First-principles data

Y3InS6 (Cmc2_1); r²SCAN + SOC; r²SCAN bandgap including SOC 2.42 eV
Ti3ZnCN (P-3m1); r²SCAN; imaginary part of the interband dielectric function at 3 eV 12; imaginary part of the interband dielectric function at 5 eV 11
Rh2Ir3 (I4/mmm); r²SCAN; formation energy from the elements -0.02 eV atom⁻¹
ZnVP2O7 (P2_1/c); r²SCAN+U; formation energy from the elements -2.38 eV atom⁻¹
Ag8ZnAl4 (C2/m); r²SCAN; 4d-projected local density of states at the Fermi level per eV per silver atom 0.050; 3d-projected local density of states at the Fermi level per eV per zinc atom 0.009; 3p-projected local density of states at the Fermi level per eV per aluminum atom 0.42
Li2CePuSe4 (P2/m); HSE06; calculated smallest valence-to-conduction band separation at the same k-point 2.18 eV
ZrTiO4 (P1); r²SCAN; stiffness coefficient c45 15.7 GPa; stiffness coefficient c46 -7.0 GPa; stiffness coefficient c56 6.1 GPa
VMnB2 (Amm2); r²SCAN; stiffness coefficient c11 556 GPa; stiffness coefficient c12 120 GPa; stiffness coefficient c13 77.7 GPa; stiffness coefficient c22 432 GPa; stiffness coefficient c23 95.4 GPa; stiffness coefficient c33 507 GPa
RbCoSbF6 (P3); r²SCAN+U; calculated bandgap energy 3.73 eV
Sr2Ir3As4 (Fmmm); r²SCAN; ρλ product along the least favorable axis 31.6 ×10⁻¹⁶ Ω m²
Nb3Al3N (Fd-3m); r²SCAN; reflectance (λ = 450 nm) 50 %; reflectance (λ = 550 nm) 51 %; reflectance (λ = 633 nm) 56 %; reflectance (λ = 650 nm) 57 %
C12H6N2S4 (P2_1/c); r²SCAN+rVV10 shifted to the HSE06 gap; refractive index at 589 nm for light polarized at 46° to a 2.15; refractive index (589 nm, 22° from c) 2.20; n (E ∥ b, λ = 589 nm) 3.32
Zr2Ni3AgAl2 (P3m1); r²SCAN; 4d-projected local density of states at the Fermi level per eV per zirconium atom 0.51; 3d-projected local density of states at the Fermi level per eV per nickel atom 0.23; 4d-projected local density of states at the Fermi level per eV per silver atom 0.042; 3p-projected local density of states at the Fermi level per eV per aluminum atom 0.25
Hf2ZrIn (P4/mmm); r²SCAN; average Bader volume of Hf 20.6 Å³; average Bader volume of Zr 18.9 Å³; average Bader volume of In 26.9 Å³
Li3B5O8(OH)2 (P4_12_12); r²SCAN; formation energy from the elements -2.37 eV atom⁻¹ [measured: Li3B5O8(OH)2 (I): formation enthalpy = -4724.1 kJ/mol]
Nb2Ga (I4/mcm); r²SCAN; rigidity modulus 112 GPa; Young's modulus 278 GPa; Poisson's coefficient ν 0.24; theoretical density 8.30 g/cm³; bulk modulus of elasticity 179 GPa; AU 0.19
Ni5Pt6 (P1); r²SCAN; average Bader volume of Ni 10.4 Å³; average Bader volume of Pt 16.1 Å³
HoAuSn (P6_3mc); r²SCAN; perceptual lightness L* 80; colour parameter a* -1; b* (CIELAB color) 0.00; colour coordinate C* (CIELAB) 1
Y4Co4Al (C2/m); r²SCAN; NN Co–Co separation 2.24 Å; Co–Al nearest-neighbor distance 2.52 Å; Y–Co nearest-neighbor distance 2.86 Å
CsRb2FeCl5 (I4/mcm); r²SCAN+U+rVV10; mean net atomic charge of Cs from Bader analysis 0.87 e; mean net atomic charge of Rb from Bader analysis 0.86 e; mean net atomic charge of Fe from Bader analysis 1.30 e; mean net atomic charge of Cl from Bader analysis -0.78 e
BaIn2Te4 (P4/nbm); HSE06; calculated smallest valence-to-conduction band separation at the same k-point 1.55 eV; calculated Eg^SOC 1.23 eV; calculated spin-orbit-corrected direct band-gap energy 1.30 eV
BaPdPt2 (R-3m); r²SCAN; intraband plasma frequency 2.63 eV; vF,rms 2.92 ×10⁵ m/s; ρ0 × λ 24.3 ×10⁻¹⁶ Ω m²; ωp,min 1.28 eV; highest plasma frequency ωp in any direction 3.09 eV; electrical resistivity times electron mean free path (ρ·λ) for transport along the best axis 18.1 ×10⁻¹⁶ Ω m²
Ba2CrF6 (Cmce); r²SCAN+U; Cr NQCC (absolute value) 8.52 MHz; highest nuclear quadrupole resonance frequency of chromium 4.36 MHz
Tb4Sb3 (I-43d); r²SCAN+rVV10; average Bader volume of Tb 19.6 Å³; average Bader volume of Sb 38.0 Å³